Calculated properties

Formula & System & Theory & Remark & Result \\
\hline
wurtzite Al$_{0.67}$Sc$_{0.33}$N co-doped with Ti on 8.33% of cation sites and C on 8.33% of anion sites & single-domain, fully relaxed Al$_{28}$Sc$_{16}$Ti$_{4}$C$_{4}$N$_{44}$ supercell, one special quasi-random structure & r2SCAN+rVV10 & not checked against measurements & elastic constant C11 303 GPa; elastic constant C12 158 GPa; elastic constant C13 136 GPa; elastic constant C33 185 GPa; elastic constant C44 108 GPa \\
V_O in TiN(001)/a-SiO$_{2}$/TiN(001) with 1.7×10¹⁴ cm⁻² extra O & within the amorphous SiO$_{2}$ layer, d = 3.8 Å from the electrode's outermost plane, interface 2, 2 Si neighbours, 8.6×10¹³ cm^-2 & HSE06 & one site in one model; not checked against measurements & formation energy at the electrode's Fermi level (against O2 molecules) 4.83 eV; scavenging energy to move this site's O into the electrode (negative if favourable) (on an inner site of the electrode's N, which is pushed towards the interface or into it) 3.26 eV; scavenging energy to move this site's O into the electrode (negative if favourable) (in a vacancy of N that the electrode already has) 0.68 eV; energy to move this site's O to the nearer interface (negative if favourable) 0.59 eV \\
a free-standing (100) film of 10 cation layers cut from rutile (P42/mnm) GeO2 & bare & r2SCAN+rVV10 & not checked against measurements & mean bond length in cation layer 1 (counted from the surface, mean of both faces) 1.861 Å; mean bond length in cation layer 2 (counted from the surface, mean of both faces) 1.885 Å; mean bond length in cation layer 3 (counted from the surface, mean of both faces) 1.888 Å; mean bond length in cation layer 4 (counted from the surface, mean of both faces) 1.888 Å; mean bond length in cation layer 5 (counted from the surface, mean of both faces) 1.887 Å \\
Mo(110) (clean surface) & F atom (in F3Si; bonded to Si) of reacted SiF4 (split into F3Si (on Mo) and F (on Mo)), surface concentration Γ = 0.89 nm⁻² & RPBE ΔSCF on r2SCAN+rVV10 geometries & not checked against measurements; other products may be lower & core-level F 1s binding-energy shift (relative to F bonded to Si in gaseous SiF4, after adding the adsorbate-free surface's work function) -4.05 eV \\
amorphous In-Ga-Zn oxide (In:Ga:Zn = 5:1:3) & O atom (bonded to 4 In; 3.28 Å from the defect) at interstitial H (charge -1; as a hydroxyl; nearest metals Zn at 2.6 Å, In at 2.8 Å, In at 2.9 Å, In at 3.1 Å and In at 3.1 Å) & LAK on r2SCAN geometries & such values missed their lab check; a learned potential made the glass; metals trap two of the electrons, and in HSE06 such forms are almost never as stable as charge +1; includes a lasting rearrangement of the glass & quadrupole coupling C_Q of ¹⁷O 1.94 MHz \\
the (22-45)[1-100] symmetric tilt grain boundary in hcp Zr & - & r2SCAN & not checked against measurements; r2SCAN puts another bulk phase lower; the work of separation may be too high; may not be converged; may depend on the cell's size; the boundary is a wide layer & work of separation 3.20 J/m² \\
an antiparallel bilayer of GaSe-type AlTe on InSe sliding from AbbA BaaB to AbbA CbbC stacking & sites lettered from the bottom, anions in capitals, strained to a common lattice & LDA & not checked against measurements; the LDA lacks long-range dispersion & interlayer binding energy (in AbbA CbbC stacking) 10.05 meV/Å² \\
O-site N dopant in low-density a-InGaZnO$_{4}$ (5.53 g/cc) & fourfold oxygen site, In–O bonds of 2.13, 2.16, 2.22 and 2.34 Å before substitution, ε$_{F}$ at the CBM, ½N$_{2}$ and ½O$_{2}$ as references & HISS & a learned potential made the glass; not checked against measurements, and a related check on crystals missed; a single hole may be bound too weakly; one site in one model & formation energy (charge 0) 4.85 eV \\
two-atom system of uncharged Ge and Xe in free space & lowest-lying state found, unrestricted orbitals & scalar-relativistic PBE0 & unlike r2SCAN's & net number of unpaired spins (0.35 Å apart) 2; net number of unpaired spins (0.4 Å apart) 2 \\
amorphous Al2O3 with 7.2 F per nm² & F atom (in a molecule with no bond to the surface; bonded to Cl; one of 2 alike) of intact adsorbed ClF3, coverage 0.90 per nm² & r2SCAN ΔSCF on r2SCAN+rVV10 geometries & not checked against measurements; one small patch, and a learned potential made the glass; the surface is metastable, as it has a lower form; partly dissociated, with a bond stretched by over 18%; a bond of the surface opens; less sure, as electrons probably drifted into a level that the hole pulls down & core-level F 1s binding-energy shift (relative to F bonded to Cl in gaseous ClF3, 1.71 Å from its heavy neighbour) 1.66 eV; final-state (screening) part of the F 1s shift (relative to F bonded to Cl in gaseous ClF3, 1.71 Å from its heavy neighbour) -1.19 eV \\
bare Cu(111) slab & reaction Hacac → acac* + H* (by O-H scission; Hacac = acetylacetone (enol)), 10 Pa gas pressure, 0.88 nm² cell & transition-state theory on optB88-vdW//r2SCAN+rVV10 & r2SCAN+rVV10 missed its lab check on sticking probabilities; assumes that the H is carried off & log10 of the net rate per site in s⁻¹, ignoring competing reactions (150 °C) -3.2; log10 of the net rate per site in s⁻¹, ignoring competing reactions (250 °C) -2.6; log10 of the net rate per site in s⁻¹, ignoring competing reactions (350 °C) -2.1; log10 of the net rate per site in s⁻¹, ignoring competing reactions (450 °C) -1.7 \\
contact between the (110) face of body-centered cubic molybdenum and the (0001) face of NbSi$_{2}$ in the C40 structure & stacking from bottom to top, 11:4 coincidence cell, strain ≤ 2.4%, close-packed rows rotated by 11° from one crystal to the next & r2SCAN & an idealized interface & interlayer spacing (between the lower Mo and the upper NbSi2) 2.29 Å; shortest Mo-Si distance (between the lower Mo and the upper NbSi2) 2.46 Å; shortest Mo-Nb distance (between the lower Mo and the upper NbSi2) 2.64 Å \\